Computed values

Within GLLB-SC, orthorhombic strontium tin oxide (No. 62) is found to have a calculated minimum direct gap minus fundamental gap from GLLB-SC of 0.04 eV.
Zn7O6S (No. 146) was studied in GLLB-SC, where its calculated minimum direct gap minus fundamental gap from GLLB-SC equals 0.00 eV.
Within GLLB-SC, PtSnSe (platinum tin selenide) (No. 29) is found to have a calculated minimum direct gap minus fundamental gap from GLLB-SC of 0.30 eV.
In2ZnNaKO5 (No. 156) was studied in GLLB-SC, where its calculated minimum direct gap minus fundamental gap from GLLB-SC equals 0.00 eV.